Calculated properties

Calculations on iron interstitial at the 90° Shockley partial in silicon (Fd-3m, #227) (Burgers vector 1/6⟨112⟩, line along ⟨110⟩, glide plane (111), core structure: glide set, with the single-period reconstruction, one defect per 15.4 Å of line) with HSE06 on r2SCAN geometries (remark: the same calculation in r2SCAN missed its lab check; for the charge and state that HSE06 prefers; the clean core has a lower form, which was corrected for) yield a dislocation binding energy of the defect with charge +1, positive if attractive of 0.26 eV and a dislocation binding energy of the defect with charge 0, positive if attractive of 0.22 eV.